Computed values

Formula; Symmetry; Case; Method; Remark; Result
AlSc2N3; I4/mmm; -; PET-MAD-S 1.6 (machine-learned potential); -; "G_VRH 175.3 GPa; E_Hill 407.5 GPa; elastic stiffness constant C11 444.5 GPa; elastic stiffness constant C12 42.40 GPa; elastic stiffness constant C13 109.9 GPa; elastic stiffness constant C33 398.4 GPa"
MnAl2B6; C2/m; -; PBEsol; -; formation enthalpy -0.1 eV/atom
Fe8Co7Ni; P4/mmm; -3% biaxial strain in the (001) plane, other dimensions held; r²SCAN+rVV10; -; net magnetization 2.3 Bohr magnetons per atom
PtHgPb; Imma; -; PET-OMat-S (machine-learned potential); -; formation enthalpy 0.0 eV/atom
ordered CuGaS0.5Se1.5; -; atomically thin sheet; r2SCAN; doubtful; ionization energy 5.4 eV
Hf4Sn3Ge; P-43m; -; HSE06; -; calculated band gap E_g 0.3 eV
LaGaO3; Pm-3m; -; SevenNet-l3i5 (machine-learned potential); -; E − E(R-3c) 55.34 meV per atom
CuMnO2; P4/mmm; at 4.5 GPa; PBE; -; net magnetization 0.0 Bohr magnetons per atom
RuPtNi2Al8; C2; +3.38% shear strain between [010] and [100]; PBE; -; "DOS within ~0.4 eV of E_F 0.454 states/eV per atom; strain-induced change in total energy 2.824 meV per atom; τ_shear 1.738 GPa"
ordered HgSe0.75S0.25; P-43m; on the lattice of Cd4Se3S; rev-vdW-DF2; without LO-TO splitting; highest phonon wavenumber at q = 0 (without LO–TO splitting) 241 1/cm
Pt3SSe5; P3m1; -; LDA+SOC; -; DOS within ~0.2 eV of E_F 0.234 states/eV per atom
ordered Zr0.75Hf0.25O2; C2/c; -; PBE; doubtful: it includes the strain energy of another functional's geometry; energy relative to the ordered P-4m2 structure 0.063 meV per atom
ordered Rb0.5Na0.5HO; Pm; -; PBEsol; -; cell volume per atom 16 Å³ per atom
ordered Mg0.5Zn0.5Al2O4; F-43m; +2.4% biaxial strain in the (001) plane; PET-OMAD-S (machine-learned potential); -; "strain-induced change in total energy 8.291 meV per atom; avg. in-plane stress (+ = tension) 5.546 GPa"
InGa2AlAs4; Pm; +0.8% uniaxial strain along [010]; PBEsol; -; "maximum distance from As to its first-shell neighbors 2.620 Å; mean ε_trans -0.200 %"
InFeCrO4; R3m; -; MS2; -; net magnetization 1.1 Bohr magnetons per atom
Hg3Sb2P4; P-43m; -; rVV10; doubtful: it includes the strain energy of another functional's geometry; formation enthalpy 0.4 eV/atom
Sr2TiRuO6; P4/mmm; -1.5% uniaxial strain along [100]; SevenNet-l3i5 (machine-learned potential); -; "strain-induced change in total energy 1.760 meV per atom; stress along the uniaxial loading direction (positive for tension) -3.053 GPa"
CuBiBr4; Cmmm; -; r2SCAN; doubtful; directionally averaged hole effective mass (harmonic mean) 1.348 m_0
Cd6S4TeSe; R3; -; PBE+D3; -; average electron effective mass 0.11 m_0
ordered In0.75Ga0.25Se0.5S0.5; R3m; +2% biaxial strain in the (0001) plane; PBE+D3(BJ); doubtful; directionally averaged hole effective mass (harmonic mean) 0.320 m_0
ordered ScIn0.5Al0.5O3; R3; at 6 GPa; MACE-MPA-0 (machine-learned potential); -; cell volume per atom 11 Å³ per atom
ScInAlN3; C2/m; -1.2% biaxial strain in the (100) plane; LDA; -; calculated band gap E_g 2.1 eV
ordered W0.75Mo0.25; P2/m; -; PBEsol; -; cell volume per atom 16 Å³ per atom